Calculated properties

At the G0W0@r2SCAN level, strontium dioxide [Pnma] shows a calculated G0W0 band gap of 5.86 eV.
At the r2SCAN meta-GGA level, the (211) surface of Bi3Ga5O12 [Ia-3d] shows a specific surface energy of 1.12 J/m^2.
At the RPBE level, the (11-20) surface of 4H-ZnS [P63mc] shows a ΔE_H (RPBE) of 1.67 eV.
At the r2SCAN meta-GGA level, ilmenite CdTiO3 [R-3] shows a vertical energy gap from the conduction band edge to the next band up of 0.61 eV, a closest approach in energy of the top valence band to the next lower band around the VBM of 0.00 eV, a smallest principal effective mass of holes of 1.90 m_0, a largest principal effective mass of holes of 2.50 m_0, a magnitude of the exchange splitting of the valence band edge of 0.00 eV and an energy separation between the highest and second-highest valence bands at the VBM k-point of 0.44 eV.
According to r2SCAN+rVV10, wurtzite-derived zinc antimony nitride [Cmc2_1] has a ρ of 6.37 g/cm^3 and an atomisation energy per atom of 3.45 eV/atom.
At the r2SCAN+U+rVV10 level, Cs4Cu3F10 [C2/m] shows an elastic shear modulus of 13 GPa and an E-modulus of 34 GPa.
According to r2SCAN+rVV10, Sc5SbSe4 (1 0 5) [Immm] has a work function φ of 3.37 eV.
At the r2SCAN meta-GGA level, Li8In3 (01-18) [R-3m] shows a work function φ of 3.46 eV.
According to the study of a defect in HSE06 (with r2SCAN's lattice and size correction), niobium on the hafnium site (Nb_Hf) in baddeleyite-type hafnium(IV) oxide has a defect acceptor charge transition level (CTL) relative to E_V from the HSE06 hybrid functional of 4.28 eV, a HSE06 depth of the defect's deepest level from the nearer band edge of 2.19 eV and a dopant donor level below the CBM (HSE06) of 2.19 eV.
At the r2SCAN+rVV10 level, Ga2AlAsTe3 (0 1 0) [Cm] (remark: a learned potential puts a cut that couldn't be used 0.11 J/m² lower) shows an ionisation energy I at the semilocal level of 5.38 eV and a χ (semilocal DFT) of 4.51 eV.
According to r2SCAN meta-GGA, Ba2HfTiO6 (3 1 0) [P4mm] has a specific surface energy of 1.35 J/m^2.
According to r2SCAN meta-GGA, the (001) surface of SrCaGe [Pnma] (remark: on (001), next to Ca, Ge and Sr) has a DFT-r2SCAN energy of side-by-side H2 dissociation products of -0.94 eV.
At the r2SCAN meta-GGA level, Ag2Ga2TeS3 [C2] shows a ρ of 5.10 g/cm^3, an E_hull (compound itself excluded from the hull) of 25 meV atom⁻¹ and an atomisation energy per atom of 3.34 eV/atom.
At the HSE06 hybrid DFT level, Cu2ZnSiTe4 [I-4] shows a calculated bandgap of 1.42 eV. In experiments on Cu2ZnSiTe4 (stannite, I-42m), the band gap is 1.47 eV (300 K, direct).
According to r2SCAN meta-GGA, Mn3Ru2Si3 (10-11) [P6_3/mcm] has a work function φ of 4.61 eV.
At the OFR2 level, Ca4Ag3Zn [Pmm2] shows a ΔH_f of -0.28 eV/atom.